- hafnon (HfSiO4), Al substituting for Si next to B substituting for Si, ground-state structure at each charge state q: DD-r²SCAN (remark: the pair may not be bound; not checked against measurements) lowest principal value of the elastic dipole (positive if it expands the crystal) (charge -2, Fermi level at the valence band top) -1.9 eV, middle principal value of the elastic dipole (positive if it expands the crystal) (charge -2, Fermi level at the valence band top) -1.6 eV, highest principal value of the elastic dipole (positive if it expands the crystal) (charge -2, Fermi level at the valence band top) 1.5 eV